crystal	symmetry	system	functional	remark	result	experimental value
ZrHfSrBaO₆	#123	lanthanum atom occupying a zirconium lattice site (La_Zr), 1 out of 4	GGA-PBEsol	-	lattice constant a 4.173 Å; lattice constant c 16.93 Å; mean distance from the doped site to its 6 nearest neighbours 2.256 Å; change in volume per atom 3.656 %	-
InBi	F-43m	(110) surface, 19.4 Å film	GGA-PBE	-	mean distance to the nearest neighbour 2.954 Å; distance between the film's outermost nuclei 17.57 Å; shortest distance between two atoms 2.938 Å	-
TlTiPSe5	C2/m	-	GGA-PBE	doubtful	mean electron effective mass 1.20 m_e	-
Zn5CdW2N8	P1	-	LDA	-	mean electron effective mass 0.81 m_e	-
VTiGe₂Si₂	#22	-	MS2	-	density of states within about 0.4 eV of the Fermi level 0.365 states/eV per atom	-
ilmenite-type magnesium titanate	-	copper atom occupying a magnesium lattice site (Cu_Mg), 1 out of 8	GGA-PBEsol	-	lattice constant a 5.046 Å; lattice constant c 13.85 Å; mean distance from the doped site to its 6 nearest neighbours 2.088 Å; change in volume per atom -0.208 %	-
theta-alumina	-	(001) surface, 22.0 Å slab	GGA-PBE	-	surface energy 1.4 J/m2	Al2O3 (phase not stated): mean surface energy = 0.905 J/m² (face)
BN (boron nitride)	#187	silicon atom occupying a nitrogen lattice site (Si_N) (site 2 of 2), 1 out of 18	GGA-PBEsol	doubtful: it includes the strain energy of another functional's geometry	substitution energy 8.2 eV	-
Li₂CaSiO₄ (lithium calcium silicate)	#121	(100) surface, 12.6 Å slab	GGA-PBEsol	-	ionization energy 6.9 eV	-
CsLaS2	R-3m	-	GGA-PBEsol	-	shear modulus (Hill average) 21.71 GPa; Young's modulus (Hill average) 55.22 GPa; elastic constant C11 73.85 GPa; elastic constant C12 23.94 GPa; elastic constant C13 24.91 GPa; elastic constant C33 67.94 GPa	-
HfZrO₄ (HZO)	#59	(010) surface, 7.1 Å slab	GGA-PBE	doubtful: it includes the strain energy of another functional's geometry	surface energy 1.0 J/m2	-
MoNbSe₄	#187	chromium atom occupying a molybdenum lattice site (Cr_Mo), 1 out of 4	GGA-PBE	doubtful	density of states within about 0.4 eV of the Fermi level 0.411 states/eV per atom	-
TiSi (titanium monosilicide)	-	(010) thin film, ~8 Å thick, outermost Ti replaced by Zr	GGA-PBEsol	-	work function 3.4 eV	-
ZrPI	#156	atomically thin sheet, number of layers: 1	PBE+D3(BJ)	-	formation energy -0.8 eV/atom	-
LiBiO3	R-3c	(11-20) surface, 10.8 Å film	GGA-PBEsol	-	electron affinity 7.1 eV	-
NiNbSi	#216	iron atom occupying a niobium lattice site (Fe_Nb), 1 out of 8	r²SCAN	doubtful	density of states within about 0.4 eV of the Fermi level 0.672 states/eV per atom; spin polarisation near the Fermi level -7.02 %	-
SnGeSi₂O₈	#44	-	r²SCAN	-	mean electron effective mass 0.33 m_e	-
Mo4SeTe7	P3m1	In substituting for Mo (site 4 of 4), 1 in 12	rev-vdW-DF2	-	substitution energy 3.0 eV	-
NbTaN₂	#6	-	GGA-PBE	-	density of states within about 0.4 eV of the Fermi level 0.130 states/eV per atom	-
Ti₄HfN₅	#71	(001) surface, 15.3 Å slab	GGA-PBE	-	surface energy 2.6 J/m2	-
Pb₅S₄Se	#12	(100) surface, 12.3 Å slab	GGA-PBE	-	electron affinity 3.8 eV	-
Zr3InCN3	P4/mmm	-	LDA	-	calculated band gap 0.0 eV	-
Al₃InMg₂O₈	#8	-	GGA-PBE	-	mean distance from Mg to its 4 nearest neighbours 1.961 Å	-
MoN (molybdenum mononitride)	#194	neutral molybdenum monovacancy (V_Mo) (site 1 of 2), simulation box of 32 atoms	GGA-PBEsol	-	mean outward shift of the defect site's first shell of neighbours 0.029 Å; largest shift of a host atom 0.164 Å	-
TiZrHf₂Si₄	#6	arsenic atom occupying a silicon lattice site (As_Si) (site 1 of 4), 1 out of 16	r²SCAN	-	density of states within about 0.4 eV of the Fermi level 0.309 states/eV per atom	-
NbLaPb₂S₃O₃	#25	-	GGA-PBEsol	-	formation energy -1.6 eV/atom	-
Ir₆ThLaB₄	#191	-	r²SCAN	-	density 15.56 g/cm³; mean distance to the nearest neighbour 2.404 Å; lattice constant a 5.477 Å; lattice constant c 6.436 Å; mean distance from Th to its 20 nearest neighbours 3.173 Å; mean distance from La to its 20 nearest neighbours 3.179 Å	-
8H-ZnS	P63mc	Se substituting for S (site 4 of 4), 1 in 24	r²SCAN	-	calculated widest gap near the Fermi level 2.491 eV; calculated gap between filled and empty levels 2.491 eV	undoped ZnS (8H, P63mc): band gap = 3.83 eV
SnGe₃	#42	-	GGA-PBEsol	-	volume 27 Å³/atom	-
Mg4S2SeTe	P3m1	neutral Mg vacancy (next to 3 S and 1 Te), 32-atom cell	GGA-PBE	-	calculated widest gap near the Fermi level 1.859 eV; calculated gap between filled and empty levels 0.000 eV	-
Mg₄I₃Br₅	-	atomically thin sheet	revPBE	doubtful: it includes the strain energy of another functional's geometry	energy of mixing from MgI2 and MgBr2 as such sheets 7.838 meV/atom	-
SnTiS₄	#74	-	LDA	-	shear modulus (Hill average) 27.12 GPa; Young's modulus (Hill average) 68.45 GPa; Poisson's ratio (Hill average) 0.262; longitudinal speed of sound in a polycrystal 4.580 km/s; transverse speed of sound in a polycrystal 2.601 km/s; elastic Debye temperature 315.3 K	-